Computed values

crystal, symmetry, method, remark, result
Cu1 Gd3 S7 Si1, No. 173, DFT-r2SCAN, -, bulk modulus B 73 GPa
Ir1 S5 Y7, No. 36, DFT-r2SCAN, -, modulus of hydrostatic compression 85.2 GPa
Cu1 La2 Zn1, No. 123, DFT-r2SCAN, -, reflectance at a wavelength of 450 nm 60 %; reflectance at a wavelength of 550 nm 60 %; reflectance at a wavelength of 633 nm 56 %; reflectance at a wavelength of 650 nm 55 %
Ir3 Rh3 Zr2, No. 47, DFT-r2SCAN, -, stiffness coefficient c44 179 GPa; stiffness coefficient c55 179 GPa; stiffness coefficient c66 185 GPa
Ba2NdRuO6, C2/m, DFT-r2SCAN, -, paramagnetic Curie temperature θp with 4f moments omitted -218 K
Ag1 Te5, No. 63, r²SCAN+rVV10, -, CIE L* 93; CIE a* 0.00; b* coordinate in CIELAB colour space 0.00; chroma C* 0.00
C2 Nb4 S1 Si1, No. 187, DFT-r2SCAN, -, average net Bader charge per Nb atom 1.48 e; average net Bader charge per Si atom -0.92 e; average net Bader charge per C atom -1.86 e; average net Bader charge per S atom -1.26 e
Ba3 Ir2 Li1 O9, No. 194, DFT-r2SCAN, -, E_hull 0.0 meV/atom; energy of cohesion 5.17 eV atom⁻¹; density 7.58 g/cc; energy of formation including the spin-orbit interaction -2.015 eV atom⁻¹
Br4 Cu1 Rb1 Tl1, No. 4, r²SCAN+U+rVV10, -, Vzz(Cu) -14.2 ×10²¹ V/m²; EFG asymmetry parameter η at the Cu site 0.15; size of the Cu NMR quadrupolar coupling CQ 75.6 MHz; highest zero-field quadrupole resonance frequency of the Cu nuclei 38.0 MHz
MgIn2O4, Imma, DFT-r2SCAN, -, me*[001] 0.25 m0; electron mass parallel to the b-axis 0.25 m0; conduction-band effective mass along a 0.26 m0
Ba1 Cu1 O6 Se2, No. 14, DFT-r2SCAN, -, stiffness coefficient c46 4.3 GPa
telluronevskite (Bi3TeSe2), -, r²SCAN+rVV10, -, mean energy of the filled tellurium 5p states measured from the Fermi level -2.97 eV; Se 4p orbital occupancy per atom 4.5; mean energy of the filled selenium 4p states measured from the Fermi level -3.15 eV
BaNi2V2O8, R-3, r²SCAN+U, -, bulk modulus B 76 GPa
Ag2 Cl1 Se1, No. 14, DFT-r2SCAN, -, NN Se–Se separation 2.43 Å; shortest Ag–Cl bond length 2.50 Å; shortest Ag–Se bond length 2.54 Å
molysite (iron(III) chloride), No. 148, r²SCAN+U+rVV10 shifted to the HSE06 gap, -, index of refraction at 589 nm for light polarized perpendicular to the c-axis 2.28; refractive index along the c axis at 589 nm 2.14
Ta4V2Ga3C3, C2/c, DFT-r2SCAN, -, formation energy from the elements -0.57 eV atom⁻¹
Cr2 H3 Li2 O16 P4, No. 1, r²SCAN+U, -, V/N 10.1 Å³ per atom
Au1 Cd4 Li2 Pd1, No. 123, DFT-r2SCAN, -, average net Bader charge per Li atom 0.86 e; average net Bader charge per Pd atom -0.80 e; average net Bader charge per Au atom -1.02 e; average net Bader charge per Cd atom 0.02 e
La1 S4 Y3, No. 65, DFT-r2SCAN, -, stiffness coefficient c44 25.9 GPa; stiffness coefficient c55 99.7 GPa; stiffness coefficient c66 22.9 GPa
Ag1 Ba1 In1 Pt1, No. 160, DFT-r2SCAN, -, ρλ figure of merit along the worst transport axis 40.1 ×10⁻¹⁶ Ω m²
As1 Pd1 V6, No. 200, DFT-r2SCAN, -, volume-normalised absorption cross-section of a small spherical particle in water over 400–700 nm 11 μm²/μm³; volume-normalised absorption cross-section of a small spherical particle in water over 700–1350 nm 2.4 μm²/μm³
Ru1 Ti1 Zn1, No. 107, DFT-r2SCAN, -, first-order pressure coefficient of the electronic gap -7.8 meV/GPa; theoretical band gap volume deformation potential 1.34 eV; theoretical direct-gap volume deformation potential aV -1.27 eV; modulus of hydrostatic compression 173 GPa
Na4 O7 V2, No. 12, r²SCAN shifted to the HSE06 gap, -, direct absorption edge (α = 1 μm⁻¹) 5.01 eV; theoretical energy difference ΔE (absorption onset minus band gap) 0.09 eV; direct absorption edge (α = 10 μm⁻¹) 5.14 eV; direct optical absorption coefficient α at λ = 589 nm 0.00 per μm; photovoltaic efficiency limit of a 0.5 μm film from direct optical transitions 0.0 %
CuZn5, Cm, DFT-r2SCAN, "metallic, and in good metals electrons carry most of the heat", K/μ 1.81; longitudinal wave speed cL 4.83 km/s; S-wave velocity VS 2.72 km/s; Debye velocity 3.03 km/s; Debye temperature 379 K; κ_min 1.0 W/m-K